Calculated properties

When neutral V(Si) (site 5 of 7) in triclinic Si7C4Ge3 [P1] (28-site supercell, all Δμ = 0 relative to the elemental phases) is calculated with MS0 (remark: doubtful: it includes the strain energy of another functional's geometry), the ΔE_f is 1.5 eV.

When a neutral C interstitial in CaCu12 [C2/m] (26-atom cell, Ca-rich) is calculated with r²SCAN, the ΔE_f is 1.9 eV.

We ran PBEsol on neutral Sb(Cu) (site 2 of 3) in tetragonal Sr2Cu4AsSb3 [P-4m2] (30-site supercell, all Δμ = 0 relative to the elemental phases) and found that its ΔE_f is 1.8 eV.

We ran r²SCAN on neutral Se(i) in tetragonal RbNaSe [P4/nmm] (24-site supercell, all Δμ = 0 relative to the elemental phases) and found that its ΔE_f is 0.7 eV.

We ran HSE06 on neutral Zr(Bi) in hexagonal Hf3Zr3AlBi2 [P-62m] (27-site supercell, all Δμ = 0 relative to the elemental phases) (remark: doubtful: it includes the strain energy of another functional's geometry) and found that its ΔE_f is 3.7 eV.

We ran HSE06 on a neutral Ag-on-Ca antisite in Ca3Ag3As2Sb [P31m] (27-atom cell, from the pure elements) (remark: doubtful: it includes the strain energy of another functional's geometry) and found that its ΔE_f is 3.0 eV.

When a neutral Se-on-Po antisite (site 2 of 2) in Cs3PoSe [P-6] (30-atom cell, from the pure elements) is calculated with vdW-DF-cx (remark: doubtful: it includes the strain energy of another functional's geometry), the ΔE_f is -0.4 eV.

We ran PBEsol on neutral Vac(V) in hexagonal V2RhC [P6_3/mmc] (32-site supercell, all Δμ = 0 relative to the elemental phases) and found that its ΔE_f is 4.1 eV.